Crystal & Symmetry & System & Theory & Remark & Result \\
\hline
BaTaO2 & C2/m & - & GGA-PBEsol & doubtful: it relaxed to a cell whose proportions differ from the given one's by over 8% & DOS within ~0.2 eV of EF 0.644 states/eV per atom; average vF 3.759 10⁵ m/s \\
Au3Sn & I4/mmm & - & optB86b-vdW & - & DOS within ~0.2 eV of EF 0.272 states/eV per atom; average vF 9.291 10⁵ m/s \\
BaSnBi2 & Cmcm & - & HSE & doubtful & DOS within ~0.2 eV of EF 0.331 states/eV per atom \\
Sr2TiIrO6 & C2/m & - & r2SCAN+D3(BJ) & - & DOS within ~0.2 eV of EF 0.438 states/eV per atom \\
GdCoPbSi2 & Aem2 & pressure: 2.5 GPa & HSE & - & DOS within ~0.2 eV of EF 0.288 states/eV per atom; spin polarisation in the vicinity of the Fermi level 1.42 %; maximum local spin moment 7.086 Bohr magnetons \\
ZrV2N & Cmmm & at 15 GPa & MGGAC & - & DOS within ~0.2 eV of EF 0.769 states/eV per atom; average vF 2.451 10⁵ m/s \\
V7Si & I4/mmm & - & mTASK & - & DOS within ~0.2 eV of EF 1.190 states/eV per atom \\
Cr2TaMoC4 & Pmm2 & uniaxial [010] strain of +1.5% & WC & - & DOS within ~0.2 eV of EF 0.493 states/eV per atom \\